First-principles data

| Compound | Space group | Case | Functional | Remark | Result |
|---|---|---|---|---|---|
| monoclinic AsIn2Sb(010) surface | C2/m, no. 12 | 10.1 Å thick | hybrid DFT (HSE06) | doubtful: it includes the strain energy of another functional's geometry | surface formation energy 0.33 J/m2 |
| monoclinic SSeSn | C2/c, no. 15 | ultrathin sheet, 1-layer slab | r2SCAN+D3(BJ) | - | computed minimum direct energy gap 1.585 eV |
| orthorhombic Ga2N5Sc3(010) surface | Immm, no. 71 | 8.9 Å thick | hybrid DFT (HSE06) | - | electron affinity (EA) 2.58 eV |
| hexagonal HfW2 | P6_3/mmc, no. 194 | Re dopant on a W site (ReW) (6-fold site), substituted fraction x = 1/24 | hybrid DFT (HSE06) | - | substitution energy E_sub -0.80 eV |